First-principles data

At the r2SCAN level, MgZnCd₂O₄ [Cmc2₁] (-3.6% biaxial strain in the (010) plane, other dimensions held) shows an average distance from each atom to its closest neighbor of 1.976 Å, a shortest O nearest-neighbour distance of 1.902 Å and a first-shell O bond distance (max.) of 2.197 Å. According to PBE+D3(BJ), germanium carbide [R3̄m] (at 1.5 GPa) has a unit-cell parameter a of 3.221 Å, a ρ_calc of 4.749 g/cm3, an average distance from each atom to its closest neighbor of 1.860 Å, a shortest Ge nearest-neighbour distance of 1.860 Å, a first-shell Ge bond distance (max.) of 1.860 Å and a dilatation ΔV/V of -4.478 %. At the PBE level, WMoN₂ [Pmm2] (-1.5% uniaxial strain along [100]) shows a volume per atom of 10 Å³/atom. At the r2SCAN level, Fe₃CoPdCu [Amm2] shows a density of electronic states g(E) within roughly 0.2 eV on either side of the Fermi level of 0.600 states/eV per atom, a spin polarisation in the vicinity of the Fermi level of -51.68 % and a maximum local spin moment of 3.038 μ_B. At the PBE+rVV10L level, Pt₂Ni₂GeSi₃ [Pm] shows a density of electronic states g(E) within roughly 0.2 eV on either side of the Fermi level of 0.242 states/eV per atom. At the r2SCAN level, MoCuAl10 [R-3] shows a density of electronic states g(E) within roughly 0.4 eV on either side of the Fermi level of 0.468 states/eV per atom. According to r2SCAN, TaWN₂ [Pmm2] has a frequency of the lowest Γ-point optical mode (negative values denote imaginary frequencies) of 142.3 cm^-1. At the MACE-MPA-0 (machine-learned potential) level, LiGdOS [P4/nmm] (+1% biaxial strain in the (001) plane, other dimensions held) shows an E_strained − E_unstrained of 2.031 meV per atom and an average in-plane stress (σ_xx + σ_yy)/2 (tensile > 0) of 1.930 GPa. At the PET-MAD-S 1.6 (machine-learned potential) level, elemental silicon shows a polycrystalline transverse sound velocity of 4.923 km s⁻¹ and a θ_D from elastic constants of 596.6 K. Measurements on it find a transverse speed of sound of 5.32 km/s (298 K, quasi-isotropic) and a Debye temperature of 625 K (approximate value). At the PBEsol level, In₂Hf₂O₇ [C2/m] shows a volume per atom of 15 Å³/atom. At the PBE level, PtNi3Ge2Si2 [Pm] (-0.75% biaxial strain in the (001) plane) shows a density of electronic states g(E) within roughly 0.2 eV on either side of the Fermi level of 0.319 states/eV per atom, an E_strained − E_unstrained of 1.277 meV per atom and an average in-plane stress (σ_xx + σ_yy)/2 (tensile > 0) of -1.863 GPa. At the PET-OMAD-S (machine-learned potential) level, Hf₃SiO₈ [Pmmm] shows a volume per atom of 10 Å³/atom.